DFT results

formula  space group  case  functional  remark  result  measured
AuPdCa2P2  #187  -  SCAN  -  mean atomic volume 20.1 Å³ per atom  -
stannite Cu2CdSnSe4  I-42m  -3.6% biaxial strain in the (100) plane, other dimensions held  HSE  -  calculated min. direct gap 0.789 eV; energy difference ΔE with respect to the unstrained lattice 27.41 meV atom⁻¹; average in-plane normal stress (+ tensile, − compressive) -5.276 GPa  unstrained Cu2CdSnSe4 (stannite, I-42m): band gap = 0.94 eV (direct)
Y2Ga  I4/mcm  -  MACE-MPA-0 (machine-learned potential)  -  wavenumber of the lowest-lying optical phonon at the Brillouin zone centre (negative if imaginary) 43.30 cm-1  -
BiIn2LaTe4  #10  +1.2% biaxial strain in the (001) plane  GGA-PBEsol  -  energy difference ΔE with respect to the unstrained lattice 1.082 meV atom⁻¹; average in-plane normal stress (+ tensile, − compressive) 0.439 GPa  -
CoRhYP2  #119  on the lattice of CaRhCoP2  r²SCAN  -  DOS near EF (about ±0.2 eV) 0.335 states/eV per atom; spin polarization near EF 5.09 %; largest atomic spin magnetic moment 1.234 μB  -
GaCd2CuO4  #121  -  r²SCAN  -  total magnetic moment per atom 0.02 μB per atom  -
PbSe2  #140  +1.5% uniaxial strain along [100]  optPBE-vdW  -  energy difference ΔE with respect to the unstrained lattice 0.459 meV atom⁻¹; tension-positive uniaxial stress 0.319 GPa  -
Zn4CdSe4Te  #44  -  PET-MAD-S 1.6 (machine-learned potential)  without LO-TO splitting  highest Γ-point phonon frequency 228 cm-1  -